crystal, case, theory, remark, result
"H-capped silicon (100)-(2×1) surface, one H on each atom of the dimers", "reaction Si-H* + hexyne → Si-(hexyne·H)* (hexyne = 3-hexyne), 1.18 nm² cell", ωB97M-V//r²SCAN+rVV10, r2SCAN+rVV10 missed its lab check on barriers; a higher saddle may lie on the way; an unconfirmed saddle, activation barrier from the adsorbed state 1.88 eV; transition-state energy relative to the separated reactants 1.43 eV
"NbCl5 adsorbed on hydroxylated monoclinic HfO2(-111), with 2.3 terminal OH and 2.3 bridging OH per nm²", "coverage 0.76 per nm², intact", ωB97M-V//r²SCAN+rVV10, not checked against measurements; a bond of the surface opens, binding energy to the surface (negative if bound) -3.12 eV
"stepped 4H-SiC(0001) surface with bilayer steps, H-terminated except at the reaction site", "reaction SiCl2(g) → SiCl2* (addition to dangling bonds; the Si atom bridges the two sites) at two neighbouring atoms of a step's edge (bare C and bare C), 2.62 nm² cell", r²SCAN+rVV10, other bonds change too, "distance between Si and C at the transition state, the shorter of two bonds the reaction forms 1.87 angstrom; distance between Si and C at the transition state, the longer of two bonds the reaction forms 2.82 angstrom; lower bound on ν_imag at the transition state 64 1/cm"
MgO (magnesium oxide), "point defect P_O, charge -1, atom: Mg with 5 O at 1.98 to 2.19 Å and 1 P at 2.27 Å, 2.3 Å from the defect", PBEsol ΔSCF on r²SCAN geometries, "such values missed their lab check, which had only other elements; the frozen core may make Mg's shifts 10 to 20% too large", ΔBE(Mg 2p) vs. defect-free bulk -0.99 eV
Si surface vacancy on CsCl-structured RuSi(110) with mixed Ru–Si termination, ideal cut, r²SCAN, this method missed its lab check on pure metals' adatoms, "migration barrier along [001] 0.66 eV; sum of formation and migration energies for diffusion along [001], stoichiometric composition at 300 °C 3.12 eV; Em (⊥ [001]) 1.75 eV; E_f + Em, diffusion ⊥ [001], stoichiometric, 300 °C 4.22 eV"
Te vacancy in freestanding monolayer GaTe, -, HSE06, a charge is only barely stable; such values missed their lab check, double acceptor level (−/2−) above Ev 2.17 eV; double acceptor level (−/2−) below Ec 0.00 eV; vacuum-aligned ε(-1/-2) -3.56 eV
atomic F adsorbed on Si/Ti-terminated C54-TiSi2(131) (axes a < b < c), -, detailed balance with unit sticking on rev-vdW-DF2, this method missed its lab check on binding energies, log10 k_des(200 °C) in s⁻¹ -47.8; log10 k_des(300 °C) in s⁻¹ -37.0; log10 k_des(400 °C) in s⁻¹ -29.4
Ga–As bond oxidation in GaCl₂(H₂O)-AsH₂ (GaAs cluster model) by aqueous Br₂, "3 further explicit waters, etchant at 1 mol/L, multistep oxidation", ωB97M-V/C-PCM//B3LYP-D4, this method missed its lab check; includes the metal's uptake of water; the metal may hold too few waters, "Gibbs energy of the fourth transition state relative to the separated reactants (Ga-Br forms and As-Br breaks, 25 °C) -91.6 kJ/mol; Gibbs energy of the fourth intermediate relative to the separated reactants (with the bond whole and a new group other than water on the metal after the oxidant has split, 25 °C) -98.5 kJ/mol; Gibbs energy of the fifth intermediate relative to the separated reactants (with the bond whole and a new group other than water on the metal after the oxidant has split, 25 °C) -120.1 kJ/mol; Gibbs energy of the sixth transition state relative to the separated reactants (As-Br forms and H transfer, 25 °C) -94.6 kJ/mol; Gibbs energy of the sixth intermediate relative to the separated reactants (with the bond whole and a new group other than water on the metal after the oxidant has split, 25 °C) -137.1 kJ/mol; Gibbs energy of the seventh transition state relative to the separated reactants (Ga-As breaks, 25 °C) -128.1 kJ/mol"